Task: estimate the AM05 result for ferrous oxide (P63/mmc).
Answer: net magnetic moment 2.00 μB/atom

Task: estimate the r²SCAN result for ZrIr2Si (Cmcm) (-1.5% biaxial strain in the (010) plane).
Answer: longest distance from Zr to its first shell of neighbours 3.295 Å and strain normal to the (010) plane 1.390 %